Within r2SCAN meta-GGA, an In atom (neighbours O at 2.06, 2.07, 2.13, 2.16 and 2.26 Å; nearest metal Ga at 2.92 Å; 2.65 Å from the defect) at interstitial H (charge +1; as a hydroxyl; nearest metals In at 2.5 Å, In at 2.7 Å, Ga at 2.7 Å, In at 2.8 Å and In at 2.9 Å) in amorphous In-Ga-Zn oxide (In:Ga:Zn = 10:1:1) (remark: not checked against measurements; a learned potential made the glass; includes a lasting rearrangement of the glass; without the cell's charged background, about 0.2 eV higher per unit of positive charge; with the core hole its sign may differ) is found to have an initial-state In 1s core-level shift (CLS) from the mean In binding energy in the defect-free film of 0.21 eV and an initial-state chemical shift of the In 1s XPS binding energy from the same atom's defect-free value of 0.48 eV.
Within optB88-vdW//rev-vdW-DF2, CH2C(OH)CHCO on Pt(111) (remark: the same calculation in rev-vdW-DF2 missed its lab check on binding energies) is found to have an adsorption free energy in the harmonic approximation at 200 °C and 10 Pa of -1.30 eV, an adsorption free energy in the harmonic approximation at 300 °C and 10 Pa of -0.99 eV and an adsorption free energy in the harmonic approximation at 400 °C and 10 Pa of -0.68 eV.
Within transition-state theory on r²SCAN+rVV10, the reaction Hf(NMe2)4 → C8H23HfN4* + H* (by C-H scission; Hf(NMe2)4 = tetrakis(dimethylamido)hafnium) at a full inhibitor layer of 3-hexyne (bound by hexyne → C6H9* + ½ H2; 3.2 per nm²) on clean (0001) surface of ruthenium (1.57 nm² periodic slab, gas held at 10 Pa) (remark: not checked against measurements; a product has no bond to the surface, and might desorb; with estimated vibrations) is found to have a log10(k_rev/s⁻¹) at 250 °C of 6.8.
The reaction In(OiPr)2* + iPrOH(g) → In(OiPr)3* + H* (on O) at a top In atom (originally bonded to 5 O) on bare bixbyite-type In2O3(111) (1.78 nm² surface cell) was studied in RPBE//r²SCAN+rVV10 (remark: not checked against measurements; a state may be metastable), where its reaction energy ΔE for taking up the ligand equals 0.36 eV.
Within r2SCAN meta-GGA, H trapped at a vacancy of N in V2N (P-31m) (the lowest of the inequivalent N sites, H next to 6 V) is found to have a shortest H-V interatomic distance of 1.98 Å and a H–vacancy distance (vacancy on the nearest ideal N site) of 0.00 Å.
Within r²SCAN+rVV10, the reaction Si-O + H2O → Si-OH + H-O of one molecule with one Si-O bond in Si27C18O45H54 model of organosilicate glass (SiCOH) with a methyl-to-silicon ratio of 2:3 (at one 1.64 Å bond picked for a low product, with the attacked Si bonded to 3 O and 1 C, and the leaving O to 2 Si at an angle of 140° to the bond, at the transition state) (remark: the glass is a bond-switching model) is found to have a Bader charge on Si at the site of attack of 3.15 e, an AIM charge on the departing oxygen atom of -1.56 e, a QTAIM charge of the molecule's O atom of -1.36 e and a partial charge (Bader) on the transferred H of 0.66 e.
antifluorite Ir2P ((001) single crystal, transport along [110], fully diffuse surface scattering (p = 0)) was studied in r²SCAN + a Boltzmann size-effect model (remark: not checked against measurements; its bulk resistivity comes from a calculation that missed its lab check; the lattice has imaginary phonons at 295 K in one or more functionals), where its 295 K resistivity of a square nanowire, 5 nm × 5 nm cross-section equals 23.5 micro-ohm cm, its 295 K resistivity of a square nanowire, 10 nm × 10 nm cross-section equals 13.6 micro-ohm cm and its 295 K resistivity of a square nanowire, 20 nm × 20 nm cross-section equals 8.55 micro-ohm cm.
A Fe substitutional on Zr in baddeleyite (ZrO2) was studied in DD-RSH-CAM, where its r_min(Fe–O), charge state q = -1 equals 1.96 Å, its off-center displacement of Fe (charge state -1) equals 0.14 Å, its r_min(Fe–O), charge state q = -2 equals 2.10 Å and its off-center displacement of Fe (charge state -2) equals 0.08 Å.